Calculated properties

When an inhibitor layer of ethanol (bound by EtOH → C2H5O* + ½ H2) on Mo (110), bare (1.54 nm² supercell) is calculated with r2SCAN+rVV10 (remark: this method missed its lab check on layers' densities and losses), the θ_sat, until sites run out or further molecules gain over 1.3 eV less than the first is 5.9 molecules per nm².
We ran r2SCAN+rVV10 on an inhibitor layer of dichlorodimethylsilane (bound by SiMe2Cl2 + H* → SiC2H6Cl* + HCl) on amorphous SiO2 film surface with an areal OH density of 4.1/nm² (1.45 nm² supercell) (remark: this method missed its lab check on layers' densities and losses; one patch of a glass that a learned potential made; the slab has a lower form; this layer may not form) and found that its θ_sat, until sites run out or further molecules gain over 0.7 eV less than the first is 2.8 molecules per nm².